Simulation summary

We ran hybrid DFT (HSE06) on Cd$_{5}$S$_{2}$SeTe$_{2}$ (space group R3m) (-1.5% uniaxial deformation along [0001]) and found that its calculated band gap is 0.92 eV.
We ran DFT (PBEsol) on ZrTiSi$_{4}$ (space group Amm2) (biaxially strained by +0.5% in the (001) plane) and found that its density of states N(E) averaged over approximately E$_{F}$ ± 0.2 eV is 0.241 states/eV per atom.